crystal; symmetry; case; method; remark; result
bare Si(100) in the p(2×2) buckled-dimer reconstruction; -; "C atom (bonded to 3 H and N; one of 10 alike) of intact adsorbed Ta(NMe2)5, coverage 0.85 per nm²"; r2SCAN ΔSCF on r2SCAN+rVV10 geometries; "not checked against measurements; partly dissociated, with a bond stretched by over 18%; at best metastable, as a reacted form is lower"; "core-level C 1s binding-energy shift (relative to C bonded to 3 H and N in gaseous Ta(NMe2)5) 1.25 eV; initial-state part of the C 1s shift (relative to C bonded to 3 H and N in gaseous Ta(NMe2)5) 2.83 eV; final-state (screening) part of the C 1s shift (relative to C bonded to 3 H and N in gaseous Ta(NMe2)5) -1.58 eV"
bare monoclinic HfO2(-111); -; reaction Hf* + 4 Htfac(g) → Hf vacancy holding 4 H + Hf(tfac)4(g) (tfac = trifluoroacetylacetonate) at a top Hf atom (originally bonded to 6 O), 1.31 nm² cell; rev-vdW-DF2//r2SCAN+rVV10; r2SCAN+rVV10 missed its lab check on which materials etch; overall reaction energy per atom removed -2.36 eV
LuNiC₂; Amm2, no. 38; -; r2SCAN + spin-orbit coupling; "not checked against measurements; the lattice has imaginary phonons at 295 K in one or more functionals"; "Fermi surface area summed over both spins 14.5 Å⁻²; mean Fermi velocity 4.95 ×10⁵ m/s; density of states at the Fermi level 0.221 states/(eV atom)"
pentatungsten trisilicide; I4/mcm, no. 140; Oᵢ defect; r2SCAN + defect scattering theory; "not checked against measurements; spin-orbit coupling would change it"; "residual resistivity in the dilute limit (averaged over directions) 26.0 μΩ cm per at.%; residual resistivity in the dilute limit (along a) 22.5 μΩ cm per at.%; residual resistivity in the dilute limit (along c) 33.1 μΩ cm per at.%"
GaMe3 adsorbed on Si0.5Ge0.5(100), with OH on each dimer's Si and H on its Ge, on alternate sides of the row; -; coverage 0.82 per nm², intact; r2SCAN+rVV10; one random arrangement of the alloy; "net Bader charge on the adsorbate -0.02 e; vacuum level shift on adsorption 0.35 eV"
the intermediate in the aqueous cleavage of the Si-O bond of SiH(OSiH3)2-OSiH3 (a cluster model of hydrogen silsesquioxane) by OH⁻; -; "3 further explicit waters, etchant at 1 mol/L, associative path; at this point: adduct"; ωB97M-V/SMD//B3LYP-D4; -; "Si-O Wiberg bond order (bond to the leaving group) 0.51; intrinsic atomic orbital charge on the central Si 1.62 e; intrinsic atomic orbital charge on the leaving O -1.01 e"
InGaZnO₄ in the amorphous phase; -; "In atom (bonded to 5 O; 3.95 Å from the defect) at interstitial H (charge +1; as a hydroxyl; nearest metals In at 2.4 Å, In at 2.6 Å, Ga at 2.9 Å, In at 3.0 Å and Ga at 3.1 Å)"; DFT (r2SCAN); "not checked against measurements; a learned potential made the glass; without the cell's charged background, about 0.2 eV higher per unit of positive charge; with the core hole its sign may differ"; "initial-state In 1s binding-energy shift (relative to its element's mean in the defect-free film) 0.28 eV; initial-state In 1s binding-energy shift (relative to the same atom without the defect) 0.01 eV"
In₂O₃ in the amorphous phase; -; "O atom (bonded to 4 In; 3.44 Å from the defect) at an O vacancy (charge +2; the missing O was bonded to 3 In; nearest metals In at 2.2 Å, In at 2.6 Å, In at 2.7 Å, In at 3.4 Å and In at 3.7 Å)"; LAK on r2SCAN geometries; "such values missed their lab check; a learned potential made the glass; includes a lasting rearrangement of the glass"; quadrupole coupling C_Q of ¹⁷O -2.58 MHz
monoclinic HfO2; P21/c; Ti on Hf's site next to a vacancy of O, charge 0, spin 1, on the O site with 3 Hf at a mean 2.08 Å, about C1 symmetry; DD-PBE0 on HSE06 geometries; -; "net spin on all the Hf atoms 0.36 electrons; net spin on all the O atoms 0.36 electrons; net spin on all the Ti atoms 1.28 electrons"
amorphous SiO2 with 4.1 OH per nm²; -; "reaction O-[C4H12NSi]* + HfCp(NMe2)3 → O-Hf(C5H5)(NMe2)2* + [C4H12NSi]NMe2 (HfCp(NMe2)3 = (cyclopentadienyl)tris(dimethylamido)hafnium) at a full inhibitor layer of bis(dimethylamino)dimethylsilane (bound by SiMe2(NMe2)2 + H* → SiC4H12N* + C2H7N; 2.1 per nm²), 1.45 nm² cell"; ωB97M-V//r2SCAN+rVV10; "not checked against measurements; one patch of a glass that a learned potential made; the slab has a lower form"; "reaction energy (from the separated reactants to the adsorbed products) 0.14 eV; reaction energy (from the separated reactants to the separated products) -0.53 eV"
a-C:H with 36 at.% H (modeled as C₉₆H₅₄); -; one CH4 molecule, at one cell's lowest site, centred 2.8 Å from the nearest atom of the undisturbed glass, closest contact H to H 2.33 Å; PBE0-D3(BJ) on r2SCAN+rVV10 geometries; "not checked against measurements; the glass is a bond-switching model"; solution energy (from the free gas, negative if bound) -0.41 eV
gas-phase dissociative ionization e⁻ + BMe2(NSi2H6) → BMe(NSi2H6) + CH3⁺ + 2 e⁻; -; -; PBE0-D3(BJ)//ωB97X-D3(BJ); not checked against measurements; thermochemical threshold energy at 0 K 14.20 eV
CH₃CCH* dissociation to CH₃CC* + H* on the IrAl(110) surface exposing both Al and Ir; -; -; rev-vdW-DF2; this method missed its lab check; "activation barrier from the adsorbed reactant 1.53 eV; energy of the transition state relative to the gas-phase reactant -1.16 eV"
an adlayer of CH2CHCH2 on Si-terminated PtSi(011) (axes b < a < c); -; 1.58 nm² cell; r2SCAN+rVV10//rev-vdW-DF2; "not checked against measurements; the surface itself rearranges"; mean formation energy per adsorbate (7.6 per nm², against CH4(g) and H2(g)) 3.15 eV
cyclo[CCHCHCHCH](ads) → cyclo[CCCHCHCH](ads) + H(ads) over Si-terminated TaSi₂ (101̄2); -; -; harmonic transition-state theory on r2SCAN+rVV10//rev-vdW-DF2; the same calculation in rev-vdW-DF2 missed its lab check on barriers; "log10 of the forward rate constant in s⁻¹ (200 °C) 4.0; log10 of the forward rate constant in s⁻¹ (300 °C) 5.7; log10 of the forward rate constant in s⁻¹ (400 °C) 6.8"
gas-phase ion-pair formation e⁻ + AlF3(py) → AlF3⁻ + pyridine⁺ + e⁻; -; py: pyridine; ωB97M-V//ωB97X-D3(BJ); not checked against measurements; thermochemical threshold energy at 0 K 10.12 eV